otherwise bare GaP(110) surface, reaction H* + H* → H2(g) (recombinative desorption) at two bonded surface atoms (Ga-H and P-H), 1.25 nm² cell
functional: HSE06-D3(BJ)//r2SCAN+rVV10
remark: r2SCAN+rVV10 missed its lab check on barriers; a higher saddle may lie on the way
Ea: 1.76 eV

amorphous Si2N2O with 1.7 × 10¹⁴ NH2/cm², 3.4 × 10¹⁴ OH/cm² and 3.4 × 10¹⁴ NH/cm², etch step (*NH)2(*O)Si(OH) + HF(g) + HF(g) → (*NH)2SiF(OH) + *OH + HF(g) (HF breaking the Si-O back bond, with a second HF as the proton's relay), at the Si that starts bonded to O at 1.62, O at 1.66, N at 1.70 and N at 1.73 Å, whose 1.66 Å bond breaks, 1.18 nm² cell
functional: HSE06-D3(BJ)//r2SCAN+rVV10
remark: r2SCAN+rVV10 missed its lab check on barriers; a higher saddle may lie on the way; a lower path may exist; its edge-sharing tetrahedra may be unusually reactive; one patch of a glass that a learned potential made; one site of one small amorphous model; the surface is metastable, as it has a lower form
barrier height ΔE‡ above the adsorbed pre-reaction complex: 2.81 eV
relative TS energy (separated reactants = 0): 1.20 eV
reverse barrier height measured from the adsorbed product state: 2.18 eV